crystal & symmetry & system & theory & remark & result \\
\hline
gaseous Fe(CO)(NO)⁺ & - & triplet, cation of: carbonyl(nitrosyl)iron & ωB97X-D3(BJ) & a ground state's spin is unsure & Hirshfeld charge on the Fe atom 0.58 e; Hirshfeld charge on the carbonyl ligand 0.28 e; Hirshfeld charge on the nitrosyl ligand 0.14 e; Hirshfeld spin population on the Fe atom 2.95; Hirshfeld spin population on the carbonyl ligand 0.04; Hirshfeld spin population on the nitrosyl ligand -0.98 \\
(CH3)2NNH2* dissociation to CH3N(CH2)NH2* and H* on the Ru(0001) surface with 1.9 preadsorbed EtCp ligands per nm² & - & simulation cell of 1.59 nm² in the surface plane & r²SCAN+rVV10//rev-vdW-DF2 & the same calculation in rev-vdW-DF2 missed its lab check on clean surfaces' barriers & activation barrier from the adsorbed reactant 0.72 eV \\
alpha-quartz SiO$_{2}$ & - & $\mathrm{N_{i}}$, overall spin moment 0 μB when the defect charge is -1, 1 μB when it is -2, metastable arrangement when it is -1 & HSE06 hybrid DFT & a lower electronic state was found; one charge is never the lowest (negative U); one vibration describes it poorly; such values missed their lab check & Huang Rhys factor (charge -1, from the geometry of charge -2) 110; effective phonon energy (charge -1, along the -1/-2 configuration coordinate) 26 meV; effective phonon energy (charge -2, along the -1/-2 configuration coordinate) 39 meV; emission width at 0 K (hole capture at charge -2) 0.70 eV \\
the reactant complex of the gas-phase reaction HF + Si(OCH3)(OSiH3)3 → Si(OH)(OSiH3)3 + CH3F & - & singlet; second reactant: a molecular model of a methoxy group; surface modeled: silica & ωB97X-D3(BJ) & - & H-F distance (bond that the reaction breaks) 0.95 Å; H-F Mayer bond order (bond that the reaction breaks) 0.91; C-O distance (bond that the reaction breaks) 1.43 Å; C-O Mayer bond order (bond that the reaction breaks) 0.85; H-O distance (bond that the reaction forms) 1.63 Å; H-O Mayer bond order (bond that the reaction forms) 0.09 \\
amorphous InGaZnO$_{4}$ quenched at 270 K/ps & - & O atom (neighbours Zn at 1.98 Å (which has 4 O), Zn at 2.18 Å (4 O), In at 2.21 Å (6 O), In at 2.25 Å (6 O); 1.75 Å from the defect) at an O vacancy holding one H (charge +1; as H on metal; the missing O was bonded to 1 In, 1 Ga and 2 Zn; nearest metals Ga at 1.9 Å, Zn at 2.0 Å, In at 2.1 Å, Zn at 2.6 Å and Ga at 3.5 Å) & LAK ΔSCF on r²SCAN geometries & not checked against measurements; a learned potential made the glass; without the cell's charged background, about 0.2 eV higher per unit of positive charge & core-level O 1s binding-energy shift (relative to its element's mean in the defect-free film) -0.32 eV \\
the gas-phase dissociative ionization e⁻ + TaHCl2 → TaCl2⁺ + H + 2 e⁻ & - & - & ωB97M-V//ωB97X-D3(BJ) & not checked against measurements & thermochemical threshold energy at 0 K 10.87 eV \\
bare W(110) & - & inhibitor layer of HCOOH (bound by HCOOH → CHO2* + ½ H2), 1.48 nm² cell & rev-vdW-DF2//r²SCAN+rVV10 & r2SCAN+rVV10 missed its lab check on layers' densities and losses; its electronic state is in doubt; the full layer is bonded otherwise than a lone molecule & reaction energy per added molecule (from 6.7 to 7.4 per nm²) -0.91 eV; reaction energy per added molecule (from 7.4 to 8.1 per nm²) -0.02 eV \\
acidic hydrolysis of the Si-Si bond of Si(SiH$_{3}$)$_{2}$(OH)-SiH$_{3}$ (Si cluster model) by H$_{3}$O⁺(aq) & - & direct reaction in 1 M etchant without forming an adduct, 3 extra explicit solvent waters & ωB97M-V/SMD//B3LYP-D4 & this method missed its lab check; probably too high, as the hydronium must stay beside the bond & Gibbs energy barrier at 25 °C (largest rise from the reactants or any minimum reached first) 160.5 kJ/mol; log10 of the Eyring rate per bond in s⁻¹ (25 °C, 1 mol/L of etchant) -15.3; log10 of the second-order Eyring rate constant per bond in L mol⁻¹ s⁻¹ (25 °C, dilute limit) -15.3 \\
gas-phase dissociative ionization e⁻ + Cu(OH)(Me-amd) → Cu(Me-amd)⁺ + OH + 2 e⁻ & - & Me-amd: N,N'-dimethylacetamidinato & B2GP-PLYP-D3(BJ)//ωB97X-D3(BJ) & not checked against measurements & thermochemical threshold energy at 0 K 9.54 eV \\
2×1-reconstructed Si(100) slab with both atoms of every dimer singly Cl-terminated & - & C atom (in C7H6O; bonded to H, O and C, and to Si of the surface) of reacted benzaldehyde (inserted into a surface Si-Si bond), θ = 0.85 nm⁻² & HSE06 ΔSCF on r²SCAN+rVV10 geometries & its lab check passed, but had no case like this; other products may be lower & core-level C 1s binding energy (from the vacuum level of the adsorbate-free surface, calibrated to one measured line) 291.10 eV \\
CsCl-type LuHg & Pm-3m & - & PBEsol + Boltzmann transport with electron-phonon scattering & the same calculation in r2SCAN missed its lab check on Hall coefficients for a constant mean free path & ordinary weak-field Hall coefficient at 295 K (negative if electron-like) 0.928 ×10⁻¹⁰ m³/C; phonon-limited Hall mobility at 295 K 4.0 cm²/(V s) \\
the gas-phase dissociative ionization e⁻ + ZrCl3(NSi2H6) → ZrCl3⁺ + NSi2H6 + 2 e⁻ & - & - & B2GP-PLYP-D3(BJ)//ωB97X-D3(BJ) & not checked against measurements & thermochemical threshold energy at 0 K 12.70 eV \\
porous carbon-doped oxide (SiCOH) with a methyl-to-silicon ratio of 2:3 (Si$_{27}$C$_{18}$O$_{45}$H$_{54}$ supercell) & - & reaction Si-O + HBr → Si-Br + H-O of one molecule with one Si-O bond, attack at the Si of one SiO4 unit, 1.61 Å bond taken as typical, leaving O shared by 2 Si with a bridging angle of 143° & PBE0-D3(BJ) on r²SCAN+rVV10 geometries & the same calculation in r2SCAN+rVV10 missed its lab check on reaction energies; the glass is a bond-switching model & reaction energy (from the free gas and the empty glass, negative if favourable) 0.40 eV \\
zb-ZnO:Cd with Cd on 4.17% of cation sites & - & fully relaxed, single Zn$_{46}$Cd$_{2}$O$_{48}$ SQS & DFT (PBEsol) & not checked against measurements & lattice constant a 4.568 Å \\
cubic RhAl & Pm$\bar{3}$m & one Cl atom captured by the Al monovacancy, Cl coordination: 8 Rh + 6 Al & r2SCAN meta-GGA & rough, from a coarse k-mesh & relaxation volume 7.2 Å³ \\
HCN/HfN(100) with mixed Hf/N termination & - & - & rev-vdW-DF2 & the program warned about an electronic state & shortest bond from adsorbate C to surface Hf 2.24 Å; shortest bond from adsorbate N to surface Hf 2.12 Å; C-H bond length within the adsorbate 1.11 Å; C-N bond length within the adsorbate 1.27 Å \\
($\bar{1}$11) face of bare monoclinic HfO$_{2}$ & - & ordered monolayer of the sulfonic acid C12H26O3S (R-SO3H → RSO3* + H*, R = dodecyl, H* on a surface anion), 4.58 molecules/nm², 2 per cell & rev-vdW-DF2 & not checked against measurements & reaction energy per molecule (from the uncoated surface and the gas, negative if favourable) -3.19 eV; reaction energy per area (from the uncoated surface and the gas, negative if favourable) -14.6 eV/nm² \\
TS2 for cleavage of the Ti–O bond of the TiO$_{2}$ model cluster TiF$_{3}$-OTi(OH)$_{3}$ by H$_{3}$PO$_{4}$ in water & - & 3 further explicit waters, etchant at 1 mol/L, a path on which the metal first binds the new group; at this point: H transfer & B3LYP-D4/C-PCM & - & Ti-O distance (bond to the leaving group) 2.010 Å; magnitude of the imaginary frequency 942 cm-1 \\
bare NiAl(110) & - & surface Al atom (bonded to 6 Ni and 2 Al, and to Ga of the adsorbate; 0.2 Å above the adsorbate-free surface's top heavy atom) beside intact adsorbed GaEt3, coverage 1.08 per nm² & RPBE ΔSCF on r²SCAN+rVV10 geometries & its lab check passed, but had no case like this; at best metastable, as a reacted form is lower & core-level Al 2p3/2 binding-energy shift (relative to the substrate's own line) 0.38 eV \\
fluorinated monoclinic HfO2(-111), with 18.3 F per nm² & - & reaction Hf* + 4 F* + 2 HNMe2(g) → Hf vacancy + HfF2(NMe2)2(g) + 2 HF(g) at a top Hf atom (originally bonded to already come out onto the surface, 6.3 Å from its site, and has 6 F), in a rebuilt form of the surface, 1.31 nm² cell & ωB97M-V//r²SCAN+rVV10 & r2SCAN+rVV10 missed its lab check on which materials etch; the surface has many rebuilt forms, and lower ones may exist; the surface is metastable, as it has a lower form & overall reaction energy per atom removed 5.20 eV \\
reaction [Hf(OH)$_{4}$(H$_{2}$O)$_{2}$] + C$_{2}$H$_{5}$NO$_{2}$ ⇌ [Hf(C$_{2}$H$_{4}$NO$_{2}$)(OH)$_{3}$(H$_{2}$O)$_{2}$] + H$_{2}$O in aqueous solution & - & ligand, in any protonation state: acetohydroxamate & r²SCAN-D4/SMD//B3LYP-D4 with 12 explicit outer waters & not checked against measurements, and ωB97M-V/SMD's mean absolute error on binding constants is 1.8 log units & log10 of the equilibrium constant at 25 °C 8.8 \\
interstitial H in amorphous In-Ga-Zn oxide (In:Ga:Zn = 5:1:6) & - & mean over 5 sites with 1 In + 1 Zn around the site & HSE06 hybrid DFT & a learned potential made the glass; not checked against measurements; in r2SCAN it would probably ionise first at some sites & lowest single-hop barrier (charge -1, H moves among the metals) 0.62 eV \\
Al(CH3)I2 adsorbed on Mo(111) & - & - & rev-vdW-DF2 & - & shortest bond from adsorbate Al to surface Mo 2.66 Å; shortest bond from adsorbate C to surface Mo 2.27 Å; shortest bond from adsorbate I to surface Mo 2.73 Å; Al-C bond length within the adsorbate 2.19 Å; longest C-H bond length within the adsorbate 1.11 Å; longest Al-I bond length within the adsorbate 2.98 Å \\
rhodium interstitial in amorphous NbN & - & inserted into the largest voids, then relaxed, average over sites & r2SCAN meta-GGA & a learned potential made the glass & Bader charge of Rh (at the easiest hop's saddle) -0.28 e; Bader volume of Rh (at the easiest hop's saddle) 17.9 Å³; magnetic moment of Rh (at the easiest hop's saddle) 0.0 μB; distance from Rh to its nearest atom (at the easiest hop's saddle) 2.09 Å \\